First-principles data

WC gives the gold sulfide Au2S (Pn-3m) (remark: without LO-TO splitting) a maximum zone-center phonon frequency (no LO-TO splitting) of 418 cm-1.
DFT (r2SCAN) gives GaCaSiH (P3m1) (at the lattice parameters of CaGaGeH) (remark: without LO-TO splitting) a maximum zone-center phonon frequency (no LO-TO splitting) of 1219 cm-1.
PET-OMat-S (machine-learned potential) predicts that the Pt-Ni-Ga-Al compound PtNi2GaAl2 (Cmmm) (remark: without LO-TO splitting) has a maximum zone-center phonon frequency (no LO-TO splitting) of 344 cm-1.
DFT (PBE) predicts that Li6HgCl8 (Fm-3m) (remark: without LO-TO splitting) has a maximum zone-center phonon frequency (no LO-TO splitting) of 390 cm-1.